DFT results

Y2Cu2O5 (space group P21212) by DFT-r2SCAN -> calculated smallest direct band-gap energy Eg,dir 1.44 eV
rhombohedral Mn₂Be₃Si (manganese beryllium silicide) (space group R3̄m, No. 166) by DFT-r2SCAN -> density 4.64 g cm⁻³, decomposition energy ΔEd (compound minus competing phases) 9 meV atom⁻¹, atomisation energy per atom 4.01 eV/atom, electronic density of states at the Fermi level N(EF) 0.39 per eV per atom
Co3Sc2F15 (space group Pmm2) by r²SCAN+U -> calculated smallest direct band-gap energy Eg,dir 2.23 eV
monoclinic LuSbF₆ (space group P2₁/m, No. 11) by DFT-PBE -> formation enthalpy -3.12 eV/atom
PaMoBe4 (space group P-6m2) by rev-vdW-DF2 -> magnetization M 0.00 μB/atom
rhombohedral Pd-Cu compound Pd₃Cu₄ (space group R3̄m, No. 166) by DFT-r2SCAN -> compression modulus 158 GPa
monoclinic K₂Tl₃I₇ (potassium thallium iodide) (space group P2/m, No. 10) by r²SCAN+rVV10 -> density 4.94 g cm⁻³, decomposition energy ΔEd (compound minus competing phases) 26 meV atom⁻¹, atomisation energy per atom 2.50 eV/atom
orthorhombic Be₂CoO₃ (beryllium cobalt oxide) (space group Cmc2₁, No. 36) by DFT-r2SCAN -> maximum on-site magnetic moment 2.43 μB, magnetisation μ0M 0.00 T, energy gain of the FM state over the most stable alternative spin configuration -17 meV per magnetic atom
orthorhombic Ti-Ni compound Ti₅Ni₁₁ (space group Amm2, No. 38) by DFT-r2SCAN -> magnetization M 0.00 μB/atom
Cs2KP7 (space group P1) by r²SCAN+rVV10 -> density 2.75 g cm⁻³, atomisation energy per atom 3.23 eV/atom
tetragonal potassium azide (space group I4/mcm, No. 140) by r²SCAN+rVV10 -> density 2.13 g cm⁻³, decomposition energy ΔEd (compound minus competing phases) -43 meV atom⁻¹, atomisation energy per atom 4.07 eV/atom [measured: density 2.038 g/cm³]
orthorhombic magnesium hexafluorozirconate (MgZrF₆) (space group Cmcm, No. 63) by DFT-r2SCAN -> formation enthalpy -3.92 eV/atom